At the PBEsol level, Ti4AgAu5 [Cmmm] (remark: doubtful: the cell and its end members may not have kept one structure) shows a formation energy referenced to the I4/mmm phases of Ti2Au3 and Ti2Ag3 of -5.792 meV/atom.